Computed values

* (011)-oriented CuAl3PN5 surface in C2221: r2SCAN+rVV10 surface energy per unit area 2.54 J/m2
* Ba2La8Al2Sb2O3 in I4/mmm: r2SCAN+rVV10 ρ 6.02 g/cm3, energy relative to competing phases 20 meV atom⁻¹, cohesion energy 5.14 eV/atom
* Fe17Pt2 in I4/mmm: r2SCAN ρ 9.60 g/cm3, energy relative to competing phases 60 meV atom⁻¹, cohesion energy 4.82 eV/atom, DOS at E_F 0.71 per eV per atom
* MgRu4Al7 in C2: r2SCAN average formation energy E_f for a vacancy set 2.09 eV
* TlV3O8 in P2/c: r2SCAN+rVV10 formation energy per atom -2.30 eV/atom
* RbYO2 in R-3m: r2SCAN ρ 5.02 g/cm3, cohesion energy 5.59 eV/atom
* Nd6Mg22Zr in R3m, NSP calculation: r2SCAN ρ 3.30 g/cm3, DOS at E_F 0.659 per eV per atom
* SrLaAlGeN4 in I-4: HSE06 total magnetic moment per atom 0.00 μB per atom
* RbZr2N3 in I4/mmm: r2SCAN cell volume per atom 16.1 Å^3/atom
* (103)-oriented tetragonal LaOF surface: r2SCAN surface energy per unit area 0.82 J/m2
* Na2Pd9Hg in P4/mmm, interstitial H: r2SCAN interstitial hydrogen binding energy 0.54 eV, volume change on inserting one H atom 2.8 Å^3
* Fr2O in P-3m1: r2SCAN+rVV10 cell volume per atom 34.8 Å^3/atom
* TiSn3O8 in Cmmm: HSE06 theoretical bandgap 3.71 eV
* TlLa3O6 in R-3: HSE06 theoretical min. direct gap 3.67 eV, theoretical E_g (with SOC) 3.65 eV
* Sr10Ce2Cu3O6N6 in Immm: r2SCAN cell volume per atom 17.3 Å^3/atom
* Cd2GeS4 in Fd-3m: r2SCAN shear modulus G 24 GPa, elastic modulus (E) 66 GPa
* BiMg16Zr7O32 in P2/m: r2SCAN cell volume per atom 13.0 Å^3/atom
* (100)-oriented HgZnBe2Te4 surface in I-4: r2SCAN surface energy per unit area 0.49 J/m2
* (112)-oriented SrPd2As2 surface in I4/mmm: PBEsol work function 3.95 eV
* Ca2Y6Th2Sc2C15 in P2/m: PBEsol cell volume per atom 15.5 Å^3/atom
* (01-11)-oriented Ni25Si9 surface in P-3, NSP calculation: r2SCAN surface energy per unit area 2.32 J/m2
* L12 TiPt3 in Pm-3m, (111) surface: r2SCAN (remark: on (111), nearest to Pt) E_FS(H2S dissociation, adjacent fragments, r²SCAN) -1.64 eV
* (102)-oriented ThTaC2 surface in Pnma: r2SCAN r2SCAN-calculated energy of nondissociative adsorption of N2 -1.37 eV
* Sr3Ge2 in P4/mbm: r2SCAN ρ 4.20 g/cm3, energy relative to competing phases 90 meV atom⁻¹, cohesion energy 3.22 eV/atom, DOS at E_F 0.76 per eV per atom